Q: What does r²SCAN give for AlAs (space group F4̄3m) (in tension along [110], other stresses relaxed)?
A: The distance between the Al-As neighbours that the load stretches most (at 0% tensile strain) is 2.457 Å, the distance between the Al-As neighbours that the load stretches most (at 1% tensile strain) is 2.466 Å, the distance between the Al-As neighbours that the load stretches most (at 2.5% tensile strain) is 2.478 Å, the distance between the Al-As neighbours that the load stretches most (at 5% tensile strain) is 2.500 Å, the distance between the Al-As neighbours that the load stretches most (at 7.5% tensile strain) is 2.523 Å and the distance between the Al-As neighbours that the load stretches most (at 10% tensile strain) is 2.549 Å.